Calculated properties

hafnium(IV) sulfide (HfS₂), two-dimensional (2D) nanosheet, 2L, θ = 180°, S atop Hf by HSE06@PBE => calculated band gap 2.04 eV
orthorhombic Si₂CGe [Pmn2₁, no. 31] by PBE => calculated band gap 0.00 eV
rhombohedral ordered Hf₀.₅Zr₀.₅H₂ [R3̄m, no. 166] by AM05 => calculated band gap 0.00 eV
trigonal ordered Al₀.₅Ga₀.₅N [P3m1, no. 156], 1/1 SL by GLLB-SC => calculated band gap 4.58 eV